1. TiRh5Ga2 (space group I4/mmm): DFT (r2SCAN) second-order elastic constant C11 350 GPa, second-order elastic constant C12 146 GPa, second-order elastic constant C13 194 GPa, second-order elastic constant C33 305 GPa, second-order elastic constant C44 144 GPa, second-order elastic constant C66 126 GPa
2. Mn1 Nb4 O12 (space group P1): r²SCAN+U second-order elastic constant C11 165 GPa, second-order elastic constant C12 63.5 GPa, second-order elastic constant C13 25.9 GPa, second-order elastic constant C22 194 GPa, second-order elastic constant C23 52.5 GPa, second-order elastic constant C33 187 GPa
3. Ir2 La6 Pd1 Ru1 (space group R3): DFT (r2SCAN) second-order elastic constant C15 2.4 GPa
4. Co1 Cr1 Mg1 S4 (space group Imma): DFT (r2SCAN) second-order elastic constant C44 49.8 GPa, second-order elastic constant C55 53.7 GPa, second-order elastic constant C66 24.6 GPa